{"compound": "CsVOBr2Cl2", "space_group": "C2", "method": "N12-SX", "remark": "doubtful: the cell and its end members may not have kept one structure", "energy of mixing ΔE_mix (reference states: CsVOCl4 and CsVOBr4, both in space group C2) [meV per atom]": -0.089}
{"compound": "CsVOBrCl3", "space_group": "P1", "method": "HSE", "energy of mixing ΔE_mix (reference states: CsVOCl4 and CsVOBr4, both in space group C2) [meV per atom]": 1.718}